DFT results

With r2SCAN, we obtain for Nb₁₂In₃Sn in Pmmm, orthorhombic a magnetisation of 0.082 T and a spin polarisation at Fermi level of 13 %.